Simulation summary

We ran detailed balance with unit sticking on rev-vdW-DF2 on Al(N(CH3)2)F2 fragment on the aluminum-terminated Ni2Al3(10-11) surface (remark: this method missed its lab check on binding energies) and found that its lg(k_des/s⁻¹) at T = 200 °C is -11.8, its lg(k_des/s⁻¹) at T = 300 °C is -6.6 and its lg(k_des/s⁻¹) at T = 400 °C is -2.9.

When Al[CH3C(NCH3)2](CH3)2 on Ni(111) (Me-amd: N,N'-dimethylacetamidinate) is calculated with detailed balance with unit sticking on r2SCAN+rVV10//rev-vdW-DF2 (remark: the same calculation in rev-vdW-DF2 missed its lab check on binding energies), the lg(k_des/s⁻¹) at T = 200 °C is -1.2 and the lg(k_des/s⁻¹) at T = 300 °C is 2.6.

We ran detailed balance with unit sticking on RPBE//rev-vdW-DF2 on Rh(100) slab with adsorbed atomic Cl (remark: the same calculation in rev-vdW-DF2 missed its lab check on binding energies) and found that its lg(k_des/s⁻¹) at T = 200 °C is -18.9, its lg(k_des/s⁻¹) at T = 300 °C is -13.1 and its lg(k_des/s⁻¹) at T = 400 °C is -9.1.

We ran detailed balance with unit sticking on rev-vdW-DF2 on adsorbed HfI4 on Hf/N-terminated HfN(100) (remark: this method missed its lab check on binding energies) and found that its lg(k_des/s⁻¹) at T = 200 °C is -31.9, its lg(k_des/s⁻¹) at T = 300 °C is -23.2 and its lg(k_des/s⁻¹) at T = 400 °C is -17.1.